DFT results

gaseous SiMe3(CH2tBu), name: trimethyl(neopentyl)silane
functional: ωB97X-D3(BJ)
smallest silicon–carbon internuclear separation (central atom to ligand): 1.877 Å
max. central atom-ligand distance d(Si-C): 1.888 Å
min ∠C-Si-C: 106 degrees
maximum C-Si-C angle: 115 degrees

amorphous ternary oxide containing indium and zinc in a mole ratio of 1 to 3, O atom (bonded to 2 In and 2 Zn; 3.03 Å from the defect) at an O vacancy holding one H (charge +1; as H on metal; the missing O was bonded to 1 In and 3 Zn; nearest metals Zn at 2.0 Å, Zn at 2.0 Å, In at 2.4 Å, Zn at 2.4 Å and Zn at 3.2 Å)
functional: r2SCAN
remark: such values missed their lab check; a learned potential made the glass; the sign means little, as η is near 1
¹⁷O quadrupole coupling constant (C_Q): 3.40 MHz
quadrupole asymmetry parameter η: 0.93

SiClF3 adsorbate on the silicon-terminated (111) face of TiSi2 in the C54 structure
functional: r2SCAN+rVV10//rev-vdW-DF2
remark: the same calculation in rev-vdW-DF2 missed its lab check on binding energies
adsorption free energy in the harmonic approximation at 200 °C and 10 Pa: 0.88 eV
adsorption free energy in the harmonic approximation at 300 °C and 10 Pa: 1.11 eV
adsorption free energy in the harmonic approximation at 400 °C and 10 Pa: 1.33 eV

elementary step Ti(NH2)I3* → Ti(NH)I3* + H* at the N/Ti-terminated (100) surface of TiN
functional: RPBE//rev-vdW-DF2
remark: this method puts whole depositions too far uphill
reaction energy E_rxn, non-interacting separate adsorbates: 0.68 eV

SbH3 adsorbed on the α-cristobalite SiO2 (101) surface (4.9 single silanols nm⁻²), molecular adsorption, coverage 0.61 nm⁻²
functional: RPBE-D3//r2SCAN+rVV10
remark: the same calculation in r2SCAN+rVV10 missed its lab check
E_slab+ads − E_slab − E_ads,free: -0.25 eV

gaseous NbI3⁺, doublet, cation of: niobium triiodide
functional: ωB97X-D3(BJ)
distance between the central Nb atom and a coordinating I atom: 2.514 Å
I–Nb–I valence angle: 120 degrees

gas-phase reaction GeMe3(OEt) → GeHMe3 + MeCHO
functional: PBE0-D3(BJ)
remark: not checked against measurements
enthalpy of reaction at 298 K: 107.4 kJ mol⁻¹
reaction entropy at 298 K and 1 bar: 161 J/(mol K)

the aqueous cleavage of the Si-O bond of Si(OSiH3)(OH)2-OSiH3 (a cluster model of SiO2) by HF2⁻ with NH4⁺, 3 further explicit waters, etchant at 1 mol/L, its parts already together, associative path
functional: PBE0-D3(BJ)/SMD//B3LYP-D4
remark: this method missed its lab check; in ωB97M-V/SMD it lies below a neighboring minimum, so is no barrier from that side
Gibbs free energy change from the isolated reactants to the second transition state (hydrogen transfer) at 25 °C: 40.0 kJ mol⁻¹
ΔG(TS3, Si–O cleavage) vs. separated reactants at 25 °C: 43.4 kJ mol⁻¹

gas-phase oxidative addition MoCp(CO)(NO) + SiH2Cl2 → Mo(SiH2Cl)CpCl(CO)(NO)
functional: r2SCAN-D4//ωB97X-D3(BJ) (ωB97X-V for some structures)
remark: the same calculation in ωB97M-V missed its lab check on transition metals' reaction enthalpies
ΔH_rxn at 298 K: -113.1 kJ mol⁻¹

H2/W(110) adsorption system
functional: RPBE//rev-vdW-DF2
remark: the same calculation in rev-vdW-DF2 missed its lab check on binding energies
adsorption free energy in the harmonic approximation at 200 °C and 10 Pa: 0.70 eV
adsorption free energy in the harmonic approximation at 300 °C and 10 Pa: 0.90 eV
adsorption free energy in the harmonic approximation at 400 °C and 10 Pa: 1.09 eV

SiCl2(O2CH)⁻ + Cl dissociation channel of electron attachment to an isolated SiCl3(O2CH) molecule
functional: r2SCAN-D4//ωB97X-D3(BJ)
remark: not checked against measurements
thermochemical onset at 0 K: 1.83 eV

Si, Pt interstitial, charge +1, spin 1/2, about C2h symmetry, nucleus: Si with 4 Si at 2.36 to 2.37 Å, 5.96 Å from the atom with the most spin, mean of 4 alike
functional: DD-PBE0 on HSE06 geometries
remark: probably depends on the cell's size; the isotropic part lacks core polarization
²⁹Si isotropic hf coupling (Axx + Ayy + Azz)/3: -2.03 MHz
²⁹Si anisotropic HFCC A_aniso (A∥ = A_iso + 2A_aniso): -1.93 MHz

pair of neutral Be and Kr atoms in vacuum, lowest-energy state found, with respect to the isolated atoms
functional: scalar-relativistic CCSD(T)
remark: not checked against measurements
interaction energy at a separation of 1.4 Å: 9.169 eV
interaction energy at a separation of 1.5 Å: 6.486 eV
interaction energy at a separation of 1.6 Å: 4.702 eV
interaction energy at a separation of 1.8 Å: 2.687 eV
interaction energy at a separation of 2 Å: 1.691 eV
interaction energy at a separation of 2.2 Å: 1.118 eV

heavily molybdenum-doped β-Ga2O3 (C2/m) with dopants occupying 8.33% of the gallium sites (3.2×10²¹ atoms/cm³), ordered neutral dopants, site CN = 6 (O neighbors), undoped-host lattice (r2SCAN), w/o SOC
functional: r2SCAN
remark: not checked against measurements
calculated mean energy of the majority-spin Mo d level in the gap (above the valence band edge): 2.61 eV
calculated bottom of the majority-spin Mo d level in the gap (above the valence band edge): 2.23 eV
calculated top of the majority-spin Mo d level in the gap (above the valence band edge): 2.84 eV
filling of the majority-spin Mo d level in the gap: 100 %
share on Mo of the majority-spin Mo d level in the gap: 80 %

rock salt Al0.75Sc0.25N with O on 12.5% of the anion sites and compensating vacancies on 4.17% of the cation sites, stress-free, one quasi-random Al34Sc12N42O6 cell
functional: r2SCAN
remark: the same calculation in HSE06 missed its lab check
calculated E_gap (counting any defect levels): 2.35 eV

MgO [Fm-3m], Ba on Mg's site
functional: r2SCAN
unpaired-spin count for q = +1: 1
unpaired-spin count for q = 0: 0.0

elementary step CH3OH* + * → CH3O* + H* on Ru(0001)
functional: rev-vdW-DF2
remark: not checked against measurements
reaction energy E_rxn, non-interacting separate adsorbates: -0.69 eV

m-HfO2, Au substitutional on Hf, charge +2, spin 1/2, about C1 symmetry, nucleus: O with 3 Hf at 2.06 to 2.11 Å, 2.59 Å from the atom with the most spin
functional: HSE06
isotropic hyperfine parameter a for ¹⁷O: -13.6 MHz
¹⁷O anisotropic hfi parameter (A∥ − a)/2: -16.4 MHz
¹⁷O nuclear quadrupole coupling e²Qq/h: -0.83 MHz
η: 0.87
net unpaired spin inside the atomic Voronoi polyhedron: 0.096 electrons
l = 0 projected spin population in the atom's PAW sphere: 0.002 electrons

Ge•(Si₂Ge) dangling bond near the relaxed Si0.25Ge0.75(001)/SiO2 boundary, at a depth of 0.9 Å in the Si0.25Ge0.75 from interface 1
functional: HSE06
remark: one site in one model; this method failed its lab check on Si and SiC
ε(0/-1) − E_VBM, Si0.25Ge0.75: 0.22 eV

an O vacancy in amorphous InGaZnO4 of low density (5.24 g/cm³)
functional: r2SCAN
remark: a learned potential made the glass; not checked against measurements; the RPA puts such levels lower in energy
σ[ε(+2/0)], site-to-site: 0.32 eV
standard deviation of the (+2/0) charge transition level over sites, after any downhill hop in each charge state: 0.20 eV
standard deviation across sites of the ε(+2/0) level, with the +2 and 0 states at the same site: 0.32 eV

β-Si3N4, Pt substitutional on Si, charge +1, spin 1/2, about Cs symmetry, nucleus: Si with 4 N at 1.71 to 1.74 Å, 3.15 Å from the atom with the most spin
functional: r2SCAN on HSE06 geometries
remark: the isotropic part lacks core polarization
²⁹Si isotropic hf coupling (Axx + Ayy + Azz)/3: -7.41 MHz
²⁹Si anisotropic HFCC A_aniso (A∥ = A_iso + 2A_aniso): -1.52 MHz

cubic BAs [F-43m], interstitial H, neutral, 1 unpaired electron
functional: HSE06
remark: from a small supercell, whose images affect the defect strongly; rough, as an atom is too loosely held to be harmonic
H self-force constant along the softest principal axis: 1.5 eV/Å²
on-site IFC of H (intermediate axis): 1.5 eV/Å²
on-site IFC of H (stiffest axis): 20.7 eV/Å²

O-vacancy defect near the interface between SiO2 and Si(001), 0.0 Å into the Si from interface 1, total charge 0, reaction: Si-Si + H2 → Si-H + H-Si
functional: r2SCAN
remark: one path at one site in one model; the products have a lower arrangement; not checked against measurements
energy change from the isolated neutral site and gaseous H2 to the final state: 0.68 eV

Hf0.5Zr0.5O2/SiO2 on Si(001), O atom (bonded to 3 Zr at 2.12 to 2.35 Å and 1 Hf at 2.19 Å; 4.0 Å into the amorphous Hf0.5Zr0.5O2 from the SiO2/Hf0.5Zr0.5O2 interface nearest the channel's upper face) in a stack
functional: HSE06 ΔSCF
remark: atoms' shifts narrowly missed their lab check; one small model of the interface; includes this model's interface dipole
O 1s XPS chemical shift referenced to the mean line in the interior of the amorphous SiO2 above the channel: -1.51 eV

Mo(110) with one threefold-site O atom per two top-layer Mo atoms (2×1 periodicity), C atom (bonded to H, O and 2 C) of intact adsorbed iPrOH, surface concentration Γ = 0.89 nm⁻²
functional: r2SCAN ΔSCF on r2SCAN+rVV10 geometries
binding energy of the C 1s photoemission line (zero at the Fermi level, calibrated using one measured line): 286.84 eV

adsorbed layer of PF3 on Si-terminated Mo5Si3(110), in-plane cell area 1.01 nm²
functional: rev-vdW-DF2
remark: not checked against measurements
adsorption energy per adsorbate averaged over the adlayer, 1.0 per square nanometre, negative if bound: -1.23 eV
adsorption energy per adsorbate averaged over the adlayer, 2.0 per square nanometre, negative if bound: -1.23 eV
adsorption energy per adsorbate averaged over the adlayer, 3.0 per square nanometre, negative if bound: -1.23 eV
adsorption energy per adsorbate averaged over the adlayer, 4.0 per square nanometre, negative if bound: -0.96 eV

In-Ga-Zn oxide (amorphous, 1:1:2 metal atomic ratio), Ga atom (neighbours O at 1.82, 1.83, 1.85 and 1.91 Å; nearest metal Ga at 2.91 Å; 2.4 Å from the defect) at interstitial H (charge +1; as a hydroxyl; nearest metals Ga at 2.4 Å, Ga at 2.6 Å, In at 2.8 Å, Zn at 3.1 Å and In at 3.3 Å)
functional: HSE06 ΔSCF on r2SCAN geometries
remark: not checked against measurements; a learned potential made the glass; without the cell's charged background, about 0.2 eV higher per unit of positive charge
XPS chemical shift ΔEb of the Ga 2p level relative to its mean in the defect-free film: 0.25 eV

gas-phase dissociative electron attachment e⁻ + InBr3(NCMe) → InBr3⁻ + MeCN, NCMe: acetonitrile
functional: r2SCAN-D4//ωB97X-D3(BJ)
remark: not checked against measurements
thermochemical onset at 0 K: -1.67 eV

LaOs2 [P63/mmc, no. 194], crystal structure from r2SCAN
functional: r2SCAN + spin-orbit coupling + Boltzmann transport with a constant mean free path
remark: the same calculation in r2SCAN missed its lab check; a component's sign depends on the scattering that is assumed
normal Hall coefficient at 295 K (low field along a, negative for n-type conduction): -1.83 ×10⁻¹⁰ m³/C
normal Hall coefficient at 295 K in a weak magnetic field parallel to c (negative for n-type conduction): -3.85 ×10⁻¹⁰ m³/C
orientationally averaged weak-field ordinary Hall coefficient at 295 K: -2.51 ×10⁻¹⁰ m³/C

gas-phase reaction SnMe3(NMe2) → SnHMe3 + MeN=CH2
functional: PBE0-D3(BJ)
remark: not checked against measurements
enthalpy of reaction at 298 K: 98.7 kJ mol⁻¹
reaction entropy at 298 K and 1 bar: 157 J/(mol K)

lone Mo ad-atom on Pd(111)
functional: RPBE
remark: the same calculation in r2SCAN+rVV10 missed its lab check on barriers; functionals disagree on its spin; the slab's magnetism may be an artefact
adatom migration barrier for hopping in the most favorable direction: 0.072 eV

polar orthorhombic (Pca21) Hf0.5Zr0.5O2 with Ce on 6.25% of the cation sites, (111) film, biaxial strain ε = +2%, one quasi-random cation arrangement in a Hf15Zr15Ce2O64 cell
functional: r2SCAN
remark: not checked against measurements
orientationally averaged static dielectric constant, clamped cell: 27.9
static dielectric constant perpendicular to the film plane at constant strain: 26.4
mean optical dielectric constant: 5.00
long-axis (a) static dielectric constant, strain-clamped: 22.7
εb at fixed strain (static): 30.4
κ along the polar axis c (static, fixed strain): 30.5